Simulation summary

According to r2SCAN on HSE06 geometries, Ti replacing Al next to Zr replacing Al (TiAl–ZrAl) in 2H-AlN (charge 0, spin 1, about Cs symmetry, nucleus: Al with 4 N at 1.88 to 1.91 Å, 3.02 Å from the atom with the most spin, mean of 2 alike) (remark: the ground state is unsure; the isotropic part lacks core polarization) has a ²⁷Al isotropic hyperfine coupling constant of 5.04 MHz and a ²⁷Al anisotropic hyperfine constant b (A∥ = a + 2b) of 0.50 MHz. According to PBEsol on HSE06 geometries, Ga on Al's site next to a vacancy of Al in theta-Al2O3 in C2/m (charge -2, spin 1/2, on the Al site with 4 O at a mean 1.77 Å and the Al site with 4 O at a mean 1.77 Å, about C1 symmetry, nucleus: Al with 6 O at 1.85 to 2.02 Å, 1.9 Å from the atom with the most spin) (remark: the isotropic part lacks core polarization) has a ²⁷Al isotropic hyperfine coupling constant of -22.1 MHz and a ²⁷Al anisotropic hyperfine constant b (A∥ = a + 2b) of 0.94 MHz.